Computed values

compound & system & method & remark & result \\
\hline
gas-phase formation of ZrBrCl$_{3}$ and BBr$_{2}$Cl from ZrCl$_{4}$ and BBr$_{3}$ via ligand exchange & - & r2SCAN-D4//ωB97X-D3(BJ) & not checked against measurements & enthalpy of the singlet transition state for step 1 of 2 relative to the separated reactants at 298 K 13.3 kJ/mol \\
gas-phase ligand exchange TiH(N(CH3)2)2Cl + SiH4 → TiH2(N(CH3)2)2 + SiH3Cl & - & ωB97M-V//ωB97X-D3(BJ) & not checked against measurements; a lower saddle may exist; one step's saddle wasn't found in DFT & enthalpy of the singlet transition state for step 1 of 2 relative to the separated reactants at 298 K 118.1 kJ/mol \\
gas-phase formation of Ta(CH$_{3}$O)$_{4}$Cl and SiH$_{2}$ClOCH$_{3}$ from Ta(CH$_{3}$O)$_{5}$ and SiH$_{2}$Cl$_{2}$ via ligand exchange & - & PW6B95-D3(BJ)//ωB97X-D3(BJ) & not checked against measurements & enthalpy of the singlet transition state for step 2 of 2 relative to the separated reactants at 298 K -40.6 kJ/mol \\
gas-phase reaction MoH2Cp2 + Si(OCH3)(OSiH3)3 → MoH(OSi(OSiH3)3)Cp2 + CH4 & second reactant: a molecular model of a methoxy group; surface modeled: silica & PBE0-D3(BJ)//ωB97X-D3(BJ) & not checked against measurements & enthalpy of the singlet transition state for step 1 of 2 relative to the separated reactants at 298 K 260.8 kJ/mol \\